First-principles data

harmonic phonons (r²SCAN+U, with PBEsol+U's Born charges) predicts that cubic Ce1 F6 Na1 Rb2 (Fm-3m, no. 225) has a lowest optical phonon frequency at Γ from r2SCAN+U (negative if imaginary) of -74 cm^-1, a highest Γ-point phonon frequency without LO-TO splitting (r2SCAN+U) of 485 cm^-1, a r2SCAN+U frequency of the lowest cell-doubling zone-boundary phonon (imaginary modes listed as negative) of -71 cm^-1, a wavenumber of the largest imaginary mode at the r²SCAN+U level (written as negative, 0 if absent) of -74 cm^-1 and a highest r2SCAN+U phonon frequency of 485 cm^-1. harmonic phonons (r²SCAN+U, with PBEsol+U's Born charges) predicts that cubic Ca1 Fe3 O12 Ti4 (Im-3, no. 204) has a lowest optical phonon frequency at Γ from r2SCAN+U (negative if imaginary) of -39 cm^-1, a highest Γ-point phonon frequency without LO-TO splitting (r2SCAN+U) of 748 cm^-1, a r2SCAN+U frequency of the lowest cell-doubling zone-boundary phonon (imaginary modes listed as negative) of -18 cm^-1, a wavenumber of the largest imaginary mode at the r²SCAN+U level (written as negative, 0 if absent) of -39 cm^-1 and a highest r2SCAN+U phonon frequency of 786 cm^-1. harmonic phonons (r²SCAN+U, with PBEsol+U's Born charges) predicts that orthorhombic Ba3 Fe1 O7 Sb1 (Cmcm, no. 63) has a lowest optical phonon frequency at Γ from r2SCAN+U (negative if imaginary) of 74 cm^-1, a highest Γ-point phonon frequency without LO-TO splitting (r2SCAN+U) of 692 cm^-1, a r2SCAN+U frequency of the lowest cell-doubling zone-boundary phonon (imaginary modes listed as negative) of 34 cm^-1, a wavenumber of the largest imaginary mode at the r²SCAN+U level (written as negative, 0 if absent) of 0 cm^-1, a highest r2SCAN+U phonon frequency of 692 cm^-1 and a r²SCAN+U mean phonon frequency ⟨ω⟩ of 284 cm^-1. harmonic phonons (r²SCAN+U, with PBEsol+U's Born charges) gives trigonal As1 Ni1 O3 (P-31m, no. 162) a lowest optical phonon frequency at Γ from r2SCAN+U (negative if imaginary) of 153 cm^-1, a highest Γ-point phonon frequency without LO-TO splitting (r2SCAN+U) of 824 cm^-1, a r2SCAN+U frequency of the lowest cell-doubling zone-boundary phonon (imaginary modes listed as negative) of 53 cm^-1, a wavenumber of the largest imaginary mode at the r²SCAN+U level (written as negative, 0 if absent) of 0 cm^-1, a highest r2SCAN+U phonon frequency of 852 cm^-1 and a r²SCAN+U mean phonon frequency ⟨ω⟩ of 383 cm^-1.